According to r²SCAN, an O atom (bonded to 2 Ga and 1 Zn at 1.83 to 1.93 Å) in amorphous InGaZnO4 of low density (5.53 g/cm³) (defect-free, quenched sample 3) (remark: such values missed their lab check; a learned potential made the glass) has an oxygen-17 quadrupolar coupling C_Q of 4.79 MHz and a quadrupolar asymmetry parameter ηQ of 0.66.